Computed values

the beryllium zinc phosphide Be5Zn7P8 (space group P-4m2) was studied in r²SCAN, where its theoretical Eg equals 0.9 eV.

Within HSE06, the sodium lutetium fluoride Na3LuF6 (space group R3) is found to have a theoretical Eg of 8.6 eV.

YHSe (space group P63/mmc) was studied in HSE06, where its theoretical Eg equals 2.7 eV.

Within an optimally tuned hybrid with spin-orbit coupling, MgZnIn2N2S2 (space group Pca21) is found to have a theoretical Eg of 2.2 eV.

ZrWNi6 intermetallic (space group P-6m2) was studied in r²SCAN, where its theoretical Eg equals 0.0 eV.

Within PBEsol, the tantalum cobalt nickel boride Ta2CoNiB2 (space group Pmc21) is found to have a theoretical Eg of 0.0 eV.

Within r²SCAN, TiO2(B) (space group C2/m) is found to have a theoretical Eg of 3.2 eV. Measurements on TiO2 (C2/m) find a band gap of 3.0 eV (TiO2 (B), n-type).

Within r²SCAN, Zr6Sn2O (space group Fm-3m) is found to have a theoretical Eg of 0.0 eV.

the beryllium indium gallium fluoride BeIn4Ga2F8 (space group I-4m2) was studied in HSE06, where its theoretical Eg equals 1.9 eV.

SrLaScSiO6 (space group F-43m) was studied in evGW0, where its theoretical Eg equals 6.3 eV.

Within r²SCAN, Hf6ZnAl intermetallic (space group Fm-3m) is found to have a theoretical Eg of 0.0 eV.

Within HSE06, NaSi2N3 (space group P31) is found to have a theoretical Eg of 5.6 eV.

Sr2Cd2SbAsF2 (space group R3m) was studied in HSE06, where its theoretical Eg equals 0.8 eV.

NH4NaLi2Lu3Be2F17 (space group R3) was studied in r²SCAN, where its theoretical Eg equals 7.0 eV.

Within r²SCAN, ZnSbP (space group P41212) is found to have a theoretical Eg of 0.7 eV.

the aluminum tungsten oxide Al2WO6 (space group P42/mnm) was studied in r²SCAN, where its theoretical Eg equals 2.0 eV.

Within r²SCAN, the calcium cobalt oxide CaCo2O4 (space group P21/m) is found to have a theoretical Eg of 1.8 eV.

pyrochlore Tl2Ge2O7 was studied in HSE06, where its theoretical Eg equals 1.3 eV.

Within r²SCAN, the magnesium vanadium oxide MgV3O4 (space group C2/m) is found to have a theoretical Eg of 1.8 eV.

LuBN2 (space group R-3c) was studied in HSE06, where its theoretical Eg equals 3.7 eV.